When Sc on La's site in hexagonal La2O3 in P-3m1 (charge -1, spin 1/2, about Cs symmetry, nucleus: La with 7 O at 2.39 to 2.84 Å, 3.75 Å from the atom with the most spin, mean of 2 alike) is calculated with DD-PBE0 on HSE06 geometries (remark: hardly checked against measurements for such a metal; the cell is far too small for this state; the orbital term is left out, and may be large; the isotropic part lacks core polarization), the A_iso(¹³⁹La) is 0.18 MHz and the anisotropic ¹³⁹La hyperfine coupling constant b (A∥ = a + 2b) is 6.31 MHz.